Simulation summary

AlNaSiO4 [I-4, tetragonal] / r2SCAN meta-GGA / volumetric mass density: 2.54 g/cm3 / energy relative to competing phases: 7 meV per atom / E_coh: 5.92 eV atom⁻¹; vs measured: AlNaSiO4 (nepheline, hexagonal, P63): density 2.623 g/cm³ (298 K)